Calculated properties

At the r²SCAN level, Mn2CaAs2 (P-3m1, no. 164) (remark: not the ground state) shows a net magnetic moment μ of 1.97 μB per atom. According to GGA-PBEsol, polar orthorhombic hafnia (Pca2_1, no. 29) (pressure: 5 GPa) (remark: without LO-TO splitting) has a maximum zone-center phonon frequency (no LO-TO splitting) of 753 cm-1. When HfO2 (monoclinic, P21/c) at ambient pressure is measured, the highest zone-centre phonon is 774 cm⁻¹ (highest Raman-active mode, Raman spectroscopy). At the LDA level, ScZr2 (I4/mmm) (remark: doubtful) shows an avg. Fermi velocity vF of 2.389 10⁵ m/s. At the r2SCAN+SOC level, TiNiGa (P-62m) (-1% biaxial strain in the (10-10) plane) shows a mean density of states in a window of roughly ±0.2 eV centred on EF of 0.589 states/eV per atom, an E_strain of 2.326 meV atom⁻¹ and an average in-plane stress (tensile positive) of -2.891 GPa. According to GGA-PBEsol, TiTa2GeSi5 (C2, no. 5) has a heat of formation of -0.58 eV/atom. At the GGA-PBEsol level, ZrPd3Au2 (Cmmm) shows a bulk modulus B of 186 GPa. At the B1WC level, silver dicyanamide (Pnma, no. 62) (-2% axial strain in the [001] direction) shows a calculated Eg^dir of 5.094 eV. According to PBEsol on HSE06 bands + SOC, w-boron nitride (+1.2% axial strain in the [1-100] direction) has a direction-averaged μe at 300 K of 2378 cm²/(V s), a μn (∥ stress, 300 K) of 2169 cm²/(V s), an electron mobility μe at 300 K averaged over directions normal to the stress axis of 2483 cm²/(V s), a direction-averaged hole drift mobility at 300 K of 655.4 cm²/(V s), a longitudinal hole mobility μh (along the stress, T = 300 K) of 425.6 cm²/(V s) and an average hole mobility perpendicular to the stress at 300 K of 770.3 cm²/(V s). When BN (cubic, F-43m) is measured, the hole mobility is 500 cm²/(V s) (5e+18 carriers per cm³, Hall mobility, p-type). When BN (zincblende, F-43m) is measured, the electron mobility is 200 cm²/(V s) (n-type, highest achieved, donor density 6e16 cm-3). According to r²SCAN, RuSr2N2 (I4/mmm, no. 139) (remark: without LO-TO splitting) has a maximum zone-center phonon frequency (no LO-TO splitting) of 838 cm-1. According to GGA-PBEsol, PbY4Ge7 (Cm, no. 8) (remark: doubtful) has a mean density of states in a window of roughly ±0.4 eV centred on EF of 0.452 states/eV per atom. At the HISS+SOC level, AgGa4AlTe8 (P-42m) (remark: without LO-TO splitting) shows a maximum zone-center phonon frequency (no LO-TO splitting) of 326 cm-1. At the HSE level, Al4Si (I4/m) shows an atomic volume of 15.7 Å³/atom.